r2SCAN gives Ba2GeS3F2 (Pnma) a C11 of 84.9 GPa, a C12 of 35.5 GPa, a C13 of 22.1 GPa, a C22 of 87.7 GPa, a C23 of 35.9 GPa and a C33 of 60.9 GPa.

r2SCAN predicts that ZnCrIrO6 (P42nm) has a C11 of 240 GPa, a C12 of 190 GPa, a C13 of 155 GPa, a C33 of 405 GPa, a C44 of 97.4 GPa and a C66 of 167 GPa.

r2SCAN predicts that Cd2UO5 (C2/c) has a C11 of 171 GPa, a C12 of 97.1 GPa, a C13 of 91.3 GPa, a C22 of 145 GPa, a C23 of 99.9 GPa and a C33 of 131 GPa.

r2SCAN predicts that HoNi4As2 (P4_2/mnm, tetragonal) has a C11 of 226 GPa, a C12 of 122 GPa, a C13 of 129 GPa, a C33 of 265 GPa, a C44 of 81.5 GPa and a C66 of 80.8 GPa.

r2SCAN predicts that Sc2IrGe (P2_1/m, monoclinic) has a C11 of 196 GPa, a C12 of 91.5 GPa, a C13 of 81.0 GPa, a C22 of 205 GPa, a C23 of 109 GPa and a C33 of 114 GPa.

r2SCAN predicts that InRhIrO6 (P-31c, trigonal) has a C11 of 294 GPa, a C12 of 166 GPa, a C13 of 140 GPa, a C33 of 188 GPa, a C44 of 84.3 GPa and a C15 of -11.3 GPa.

r²SCAN+rVV10 predicts that Ba4SnSbO (Cmcm, orthorhombic) has a C11 of 65.5 GPa, a C12 of 22.2 GPa, a C13 of 17.3 GPa, a C22 of 45.6 GPa, a C23 of 23.6 GPa and a C33 of 65.3 GPa.

r²SCAN+rVV10 predicts that Ag3(CO3)2 (P-1, triclinic) has a C11 of 48.4 GPa, a C12 of 35.2 GPa, a C13 of 32.6 GPa, a C22 of 59.6 GPa, a C23 of 55.8 GPa and a C33 of 161 GPa.

r²SCAN+U gives BiFe2SnO6 (P1, triclinic) a C11 of 261 GPa, a C12 of 137 GPa, a C13 of 102 GPa, a C22 of 277 GPa, a C23 of 103 GPa and a C33 of 179 GPa.

r2SCAN predicts that La3Cu4Al2 (C2/m, monoclinic) has a C11 of 90.5 GPa, a C12 of 55.7 GPa, a C13 of 57.6 GPa, a C22 of 126 GPa, a C23 of 48.5 GPa and a C33 of 91.0 GPa.

r²SCAN+rVV10 predicts that MnSiTe3 (R-3, rhombohedral) has a C11 of 82.8 GPa, a C12 of 27.0 GPa, a C13 of 16.1 GPa, a C33 of 27.8 GPa, a C44 of 6.5 GPa and a C14 of 0.7 GPa.

r2SCAN gives Dy2Al3Si2 (C2/m, monoclinic) a C46 of 1.2 GPa.

r2SCAN predicts that La2Ni3CuGa4 (P-4m2) (remark: elastically unstable) has a C11 of 166 GPa, a C12 of 55.5 GPa, a C13 of 90.2 GPa, a C33 of 131 GPa, a C44 of 13.2 GPa and a C66 of -0.9 GPa.

r2SCAN gives Y2Co3Ru3B4 (P2/m, monoclinic) a C44 of 125 GPa, a C55 of 110 GPa, a C66 of 114 GPa, a C15 of 6.2 GPa, a C25 of 1.4 GPa and a C35 of 1.9 GPa.

r²SCAN+rVV10 predicts that CH6CaN2O10Re2 (P-1) has a C11 of 55.9 GPa, a C12 of 21.8 GPa, a C13 of 22.4 GPa, a C22 of 43.3 GPa, a C23 of 21.5 GPa and a C33 of 41.9 GPa.

r2SCAN predicts that CaNi5Zn7 (Imm2, orthorhombic) has a C44 of 31.2 GPa, a C55 of 40.7 GPa and a C66 of 51.4 GPa.